{"compound": "Hg2 Se4 Te1 Zn3", "space_group": "#160", "system": "biaxial ε_∥ = +0.5%, (0001) plane", "method": "GGA-PBEsol", "E(ε) − E(0) [meV/atom]": 0.385, "mean biaxial stress (tension positive) [GPa]": 0.472}
{"compound": "Hf1 O3 Zn1", "space_group": "#161", "system": "-0.75% [1-100] uniaxial strain", "method": "r2SCAN meta-GGA", "E(ε) − E(0) [meV/atom]": 0.463, "uniaxial stress σ (positive in tension) [GPa]": -1.714}
{"compound": "Hf1 In2 Mg1 O6", "space_group": "#146", "system": "-4.5% [11-20] uniaxial strain", "method": "SevenNet-l3i5 (machine-learned potential)", "E(ε) − E(0) [meV/atom]": 13.61, "uniaxial stress σ (positive in tension) [GPa]": -7.362}
{"compound": "Al3 In2 P4 Sb1", "space_group": "#160", "system": "biaxial ε_∥ = -1%, (11-20) plane", "method": "PET-OMat-S (machine-learned potential)", "E(ε) − E(0) [meV/atom]": 1.982, "mean biaxial stress (tension positive) [GPa]": -1.294}
{"compound": "Ga4P2AsSb", "space_group": "P3m1", "system": "+1% uniaxial strain along [1-100]", "method": "r2SCAN meta-GGA", "E(ε) − E(0) [meV/atom]": 0.686, "uniaxial stress σ (positive in tension) [GPa]": 1.087}
{"compound": "BN", "space_group": "F-43m", "system": "+1.2% uniaxial strain along [001]", "method": "non-SCC DFTB (tight binding)", "E(ε) − E(0) [meV/atom]": 1.754, "uniaxial stress σ (positive in tension) [GPa]": 7.350}
{"compound": "Ge2 La1 Mn1 Pd1", "space_group": "#119", "system": "(110)-plane biaxial strain: +2%, cell clamped out of plane", "method": "SevenNet-0 (machine-learned potential)", "E(ε) − E(0) [meV/atom]": 8.432, "mean biaxial stress (tension positive) [GPa]": 3.351}
{"compound": "Ga2NP", "space_group": "R3m", "system": "-1.5% biaxial strain in the (0001) plane", "method": "HSE06 hybrid DFT", "E(ε) − E(0) [meV/atom]": 4.740, "mean biaxial stress (tension positive) [GPa]": -3.630}
{"compound": "H1 O1 Se1 Y1", "space_group": "#11", "system": "biaxial ε_∥ = -3%, (001) plane", "method": "WC", "E(ε) − E(0) [meV/atom]": 12.91, "mean biaxial stress (tension positive) [GPa]": -4.208}
{"compound": "Al3 Ga1 N2 P2", "space_group": "#6", "system": "+4.5% strain along [001], no Poisson relaxation", "method": "DFT-LDA", "E(ε) − E(0) [meV/atom]": 18.81, "uniaxial stress σ (positive in tension) [GPa]": 9.148}
{"compound": "Mg2AgInSe4", "space_group": "I-42m", "system": "+1.5% biaxial strain in the (100) plane, other dimensions held", "method": "GGA-PBEsol", "E(ε) − E(0) [meV/atom]": 3.784, "mean biaxial stress (tension positive) [GPa]": 1.468}
{"compound": "BaCdOPo", "space_group": "P63mc", "system": "+2.25% biaxial strain in the (10-10) plane, other dimensions held", "method": "PET-MAD-S 1.6 (machine-learned potential)", "E(ε) − E(0) [meV/atom]": 8.326, "mean biaxial stress (tension positive) [GPa]": 1.923}
{"compound": "Cd2 Hg1 S4 Zn1", "space_group": "#160", "system": "+1% [1-100] uniaxial strain", "method": "Stillinger-Weber (force field)", "E(ε) − E(0) [meV/atom]": 0.717, "uniaxial stress σ (positive in tension) [GPa]": 0.981}
{"compound": "chalcopyrite-type ZnSiP2", "system": "biaxial ε_∥ = +1%, (100) plane", "method": "r2SCAN meta-GGA", "E(ε) − E(0) [meV/atom]": 1.668, "mean biaxial stress (tension positive) [GPa]": 1.573}
{"compound": "O3 Sr1 Ti1", "space_group": "#148", "system": "biaxial ε_∥ = -1.5%, (10-10) plane", "method": "rigid-ion Morse (force field)", "E(ε) − E(0) [meV/atom]": 4.373, "mean biaxial stress (tension positive) [GPa]": -3.467}
{"compound": "NiAs-type SnCu", "space_group": "#194", "system": "biaxial ε_∥ = +2%, (0001) plane", "method": "GGA-PBEsol", "remark": "doubtful", "E(ε) − E(0) [meV/atom]": 8.161}